Calculated properties

[HSE06 on r2SCAN geometries] a-InGaZnO4 (cooling rate 270 K/ps), O atom (bonded to 2 In and 2 Zn at 2.06 to 2.21 Å), melt-quench model no. 6, without defects (remark: such values missed their lab check; a learned potential made the glass): ¹⁷O quadrupole coupling constant (C_Q) = 4.88 MHz